Calculations on intermetallic Ag4In2Ga5 in Immm with r2SCAN meta-GGA yield a bare Drude plasma energy of 5.69 eV, an unscreened plasma energy (minimum over polarisation directions) of 5.33 eV, a first (lowest) plasmon energy of 11.70 eV, a plasmonic quality factor −ε_1/ε_2 at 633 nm of 1.2, a solar-weighted absorptance of an optically thick sample of 19 % and a luminous transmittance of a 10 nm thick film of 14 %.
With r²SCAN+rVV10, we obtain for Ni5AlTe2 (nickel aluminum telluride) in I4/mmm a bare Drude plasma energy of 3.02 eV, an unscreened plasma energy (minimum over polarisation directions) of 1.52 eV, a first (lowest) plasmon energy of 18.41 eV, a plasmonic quality factor −ε_1/ε_2 at 633 nm of 0.15, a solar-weighted absorptance of an optically thick sample of 41 % and a luminous transmittance of a 10 nm thick film of 22 %.
With r2SCAN meta-GGA, we obtain for ScZr3Al8 in P3m1 a bare Drude plasma energy of 2.37 eV, a first (lowest) plasmon energy of 16.12 eV, a solar-weighted absorptance of an optically thick sample of 42 %, a luminous transmittance of a 10 nm thick film of 18 %, a hyperbolic spectral bandwidth Δ(ħω) of 0.00 eV and an average interband contribution to Im(ε) in the 800–2500 nm range of 42.
Calculations on SrPdO2 (strontium palladium oxide) in Cmme with r2SCAN meta-GGA yield a bare Drude plasma energy of 1.82 eV, an unscreened plasma energy (minimum over polarisation directions) of 0.67 eV, a first (lowest) plasmon energy of 1.12 eV, a transparency bandwidth above the plasmon resonance of 0.00 eV, a solar-weighted absorptance of an optically thick sample of 73 % and a luminous transmittance of a 10 nm thick film of 79 %.
With r2SCAN meta-GGA, we obtain for Mg3Rh2Sn2 in R-3m a bare Drude plasma energy of 5.47 eV, an unscreened plasma energy (minimum over polarisation directions) of 2.05 eV, a first (lowest) plasmon energy of 14.39 eV, a solar-weighted absorptance of an optically thick sample of 41 %, a luminous transmittance of a 10 nm thick film of 27 % and a hyperbolic spectral bandwidth Δ(ħω) of 0.54 eV.
With r2SCAN meta-GGA, we obtain for intermetallic MgZnGa5 in P4/mmm a bare Drude plasma energy of 9.24 eV, an unscreened plasma energy (minimum over polarisation directions) of 9.11 eV, a first (lowest) plasmon energy of 13.49 eV, a plasmonic quality factor −ε_1/ε_2 at 633 nm of 1.2, a solar-weighted absorptance of an optically thick sample of 15 % and a luminous transmittance of a 10 nm thick film of 9 %.
Calculations on Sc3Ru3GaGe2 (scandium ruthenium gallium germanide) in P-62m with r2SCAN meta-GGA yield a bare Drude plasma energy of 2.82 eV, an unscreened plasma energy (minimum over polarisation directions) of 1.30 eV, a first (lowest) plasmon energy of 18.97 eV, a solar-weighted absorptance of an optically thick sample of 47 %, a luminous transmittance of a 10 nm thick film of 24 % and a hyperbolic spectral bandwidth Δ(ħω) of 0.15 eV.
With r2SCAN meta-GGA, we obtain for LaRuB4 (lanthanum ruthenium boride) in Pbam a bare Drude plasma energy of 2.21 eV, an unscreened plasma energy (minimum over polarisation directions) of 2.16 eV, a first (lowest) plasmon energy of 19.11 eV, a solar-weighted absorptance of an optically thick sample of 56 %, a luminous transmittance of a 10 nm thick film of 26 % and a hyperbolic spectral bandwidth Δ(ħω) of 0.00 eV.